r2SCAN on HSE06 geometries gives the magnesium-vacancy pair (Mg_Al–v_Al) in wurtzite aluminium nitride (charge 0, spin 1, about Cs symmetry, nucleus: Al with 4 N at 1.87 to 1.88 Å, 3.81 Å from the atom with the most spin, mean of 2 alike) (remark: the ground state is unsure; may be spin-contaminated) a quadrupole coupling eQVzz/h of ²⁷Al of 3.05 MHz and a net spin on the atom (in its Voronoi cell) of -0.001 electrons.